formula; symmetry; system; lab value; method; remark; surface energy per unit area [J m-2]
W; Im-3m; (110) surface, 4.5 Å film; W (Im-3m): mean surface energy = 2.9 J/m²; revPBE; doubtful: it includes the strain energy of another functional's geometry; 2.97
LiFeN; P63mc; (11-20) surface, 4.4 Å film; -; PBEsol; doubtful; 1.91
Ta2O5; Pmmn; (010) surface, 13.0 Å film; -; r²SCAN; doubtful: it includes the strain energy of another functional's geometry; 0.81
RuIn3; P42/mnm; (001)-oriented surface, 3.7-Å-thick slab; -; PET-OMAD-S (machine-learned potential); -; 1.38
antipolar orthorhombic hafnium(IV) oxide; -; (001)-oriented surface, 5.0-Å-thick slab; -; SevenNet-0 (machine-learned potential); -; 1.35
CsCl-type iron monoaluminide; -; (110)-oriented surface, 8.0-Å-thick slab; -; LDA; doubtful: it includes the strain energy of another functional's geometry; 2.54
VMoN2; P-3m1; (10-10) surface, 7.2 Å film; -; PBEsol; -; 2.44
Ir3Rh; I4/mmm; (100)-oriented surface, 7.6-Å-thick slab; -; PBEsol; -; 3.26
HgGaAlO4; R3m; (11-20)-oriented surface, 4.7-Å-thick slab; -; PBEsol; -; 0.42
orthorhombic MgSiN2; Pna21; (100) surface, 5.3 Å film; -; PBEsol; -; 1.88
PtNiGeSi; Pmm2; (110) surface, 4.7 Å film; -; PBE; doubtful: it includes the strain energy of another functional's geometry; 0.54
Zr2Fe; I4/mcm; (101)-oriented surface, 10.4-Å-thick slab; -; PBEsol; -; 2.01
Ni2Al5; C2/m; (100)-oriented surface, 13.3-Å-thick slab; -; PET-OMat-S (machine-learned potential); -; 1.05
Ga2Al2GeO8; C2/m; (001)-oriented surface, 22.9-Å-thick slab; -; r²SCAN; -; 1.61
Ti5VC6; C2/m; (010)-oriented surface, 9.0-Å-thick slab; -; PET-OMat-S (machine-learned potential); -; 3.27
niobium monophosphide; I41md; (110)-oriented surface, 7.0-Å-thick slab; -; PBEsol; -; 2.51
InGaBAs3; P3m1; (11-20)-oriented surface, 5.9-Å-thick slab; -; LDA; doubtful: it includes the strain energy of another functional's geometry; 0.62
AuCu I; -; (110)-oriented surface, 4.0-Å-thick slab; -; r²SCAN; doubtful: it includes the strain energy of another functional's geometry; 1.25
HgSn3; P63/mmc; (0001)-oriented surface, 11.0-Å-thick slab; -; PBEsol; -; 0.40
alpha-diplatinum silicide; -; (100)-oriented surface, 9.8-Å-thick slab; -; PBE; doubtful: it includes the strain energy of another functional's geometry; 1.44
zirconium(IV) oxide; P42/nmc; (100)-oriented surface, 7.2-Å-thick slab; ZrO2 (tetragonal, P42/nmc): mean surface energy = 0.9 J/m² (nanostructure, surface enthalpy, nanocrystalline samples, area from XRD crystallite size, oxide melt solution calorimetry); MACE-MPA-0 (machine-learned potential); -; 0.81
Mg3STe2; P-3m1; (11-20) surface, 4.0 Å film; -; WC; doubtful: it includes the strain energy of another functional's geometry; 0.51
RuGe; Pm-3m; (110)-oriented surface, 12.7-Å-thick slab; -; LDA; -; 1.65
Ti4AgCu; P4/mmm; (110)-oriented surface, 6.2-Å-thick slab; -; EAM (force field); -; 1.38
wurtzite indium monoarsenide; P63mc; (10-10)-oriented surface, 11.2-Å-thick slab; InAs (F-43m): surface energy = 0.43 J/m² (single crystal, (110) face, indentation); RPBE; doubtful: it includes the strain energy of another functional's geometry; 0.33
PdNiGeSi; Pmm2; (110)-oriented surface, 7.0-Å-thick slab; -; PET-OMat-S (machine-learned potential); -; 0.70
Ca3NAs; Pnma; (001) surface, 6.7 Å film; -; PBE; doubtful: it includes the strain energy of another functional's geometry; 0.88
NbAl; Cmmm; (010)-oriented surface, 12.9-Å-thick slab; -; PBEsol; -; 1.92
rubidium fluoride; Fm-3m; (001)-oriented surface, 13.7-Å-thick slab; -; PBEsol; doubtful: it includes the strain energy of another functional's geometry; 0.21
AuCu3-type LaBi3; -; (111)-oriented surface, 11.6-Å-thick slab; -; PET-MAD-S 1.6 (machine-learned potential); -; 0.36
ZnAl2; P-3m1; (10-10)-oriented surface, 14.5-Å-thick slab; -; MACE-MPA-0 (machine-learned potential); -; 0.78
CaNiGeH; P4/nmm; (100) surface, 5.9 Å film; -; PBEsol; -; 1.11